Simulation summary

According to DFT (PBEsol), the (10-10) facet of iron silicide (Fe2Si) (P-3m1) (13.5 Å film) has a surface energy of 2.59 J/m². At the PET-OMat-S (machine-learned potential) level, the (110) facet of WMoGe2Si2 (P4mm) (9.3 Å film) shows a surface energy of 1.70 J/m².